ilmenite-type MnNiO3 (R-3, no. 148) by HSE06 -> formation energy -1.63 eV/atom
MgBe2Se3 (Imm2) by r2SCAN+rVV10 -> net magnetic moment 0.00 μB/atom
tetragonal Hf2Al2Ca3SiO12 (I-42d, no. 122) by r²SCAN -> formation energy -3.51 eV/atom
rhombohedral HfLuLi2N3 (R3m, no. 160), neutral N-site vacancy, nitrogen-rich environment by r²SCAN -> formation energy 4.24 eV
cubic AlNb15C16 (Im-3m, no. 229) by r²SCAN -> shear modulus 204 GPa, Young's modulus 501 GPa
tetragonal NiScEr (I4_1/amd, no. 141) by r²SCAN -> formation energy -0.28 eV/atom
Ho3Cu2Si4 (P-62m) by r²SCAN -> density 7.38 g/cm³, energy above competing phases 9 meV/atom, states at Fermi level 0.41 per eV per atom
orthorhombic Bi2CaO5 (Pbca, no. 61), neutral Bi-site vacancy, bismuth-rich environment by r²SCAN -> formation energy 6.28 eV
cubic In4CdMgSe4S4 (F-43m, no. 216) by r2SCAN+rVV10 -> density 5.08 g/cm³, cohesive energy 3.49 eV/atom
(0 1 0) monoclinic ZnCuLiGeS4 surface (Pc, no. 7) by the study of adsorption in HSE06+D4 (starting from r2SCAN's structures) -> adsorption energy of CO by HSE06+D4 -0.61 eV
(0001) rhombohedral Sb2Te surface (R-3m, no. 166) by r2SCAN+rVV10 -> ionization energy 4.50 eV
La23GdCu7AuO48 (P1) by r2SCAN+U -> bulk modulus 127 GPa
Nb10ZnAl4 (P42/mnm) by r²SCAN -> mean energy of a set of vacancies 2.95 eV
(01-11) trigonal Ge3Si surface (P3m1, no. 156) by r2SCAN+rVV10 (remark: may be polar) -> surface energy 1.39 J/m2
rhombohedral Tc3GeAs6 (R-3m, no. 166) by r2SCAN+rVV10 -> formation energy -0.31 eV/atom
SrMgMo6S8 (P1) by r2SCAN+rVV10 -> density 5.19 g/cm³, energy above competing phases 22 meV/atom, cohesive energy 5.11 eV/atom